Calculated properties

monoclinic Ba₂SrZrW₂O₅N₄ (space group No. 9) / DFT-HSE06 / calculated E_gap: 1.90 eV
monoclinic NbW₈Cd (space group No. 12) / DFT-r2SCAN / E_form: 0.03 eV per atom
tetragonal SrSnAs (space group No. 129) / r2SCAN+rVV10 / bulk modulus B0: 44 GPa
trigonal Ni₆As₅Te₃ (space group No. 164) / DFT-r2SCAN / crystal density: 7.28 g/cm3 / energy relative to competing phases: 34 meV per atom / cohesive energy of the solid: 3.75 eV per atom / D(EF): 0.47 per eV per atom
orthorhombic CaTa₂O₆ (calcium metatantalate) (space group No. 60) / DFT-HSE06 / E_form: -3.10 eV per atom
monoclinic Cs₄Li₄Cu₂Ga₂Se₅S₃ (space group No. 3) / DFT-r2SCAN / E_form: -1.19 eV per atom
Mn3Ni8Ga5 (space group Pm-3m) / DFT-r2SCAN / net magnetic moment μ: 0.87 Bohr magnetons per atom
triclinic Pb₂MgZn₇Sn₂O₈ (space group No. 1) / r2SCAN+rVV10 / net magnetic moment μ: 0.00 Bohr magnetons per atom
tetragonal YAgSb₂ (space group No. 129) / DFT-r2SCAN / calculated E_gap: 0.00 eV
trigonal AcO (space group No. 164) / r2SCAN+rVV10 / rigidity modulus: 21 GPa / Young modulus: 56 GPa
orthorhombic ScTaW₂C₄ (space group No. 58) / DFT-r2SCAN / net magnetic moment μ: 0.00 Bohr magnetons per atom
phenakite-type beryllium phosphorus nitride, (112̄0) facet / r2SCAN+rVV10 / specific surface energy: 2.41 J/m^2